Simulation summary

According to PET-MAD-S 1.6 (machine-learned potential), tetragonal ZnO [P4_2/mnm] ((001) in-plane biaxial strain of +1%) has a strain-induced change in total energy of 1.041 meV atom⁻¹ and a mean biaxial stress (tension positive) of 1.369 GPa. At the LDA level, cubic LiMn2Te4 [Fd-3m] (NSP calculation) (remark: doubtful: it includes the strain energy of another functional's geometry) shows an E − EFM (FM-initialized reference) of 389.0 meV per Mn atom. According to rev-vdW-DF2, rhombohedral SnZnS2 [R3m] has a density of 4.159 g/cm^3, an average nearest-neighbor distance ⟨dNN⟩ of 2.438 Å, a lattice parameter a of 3.838 Å and a mean bond length between the S site and its 3 nearest neighbours of 2.438 Å. According to r²SCAN, LaNbO4 [P-4m2] (remark: doubtful) has an average electron effective mass of 0.72 m0.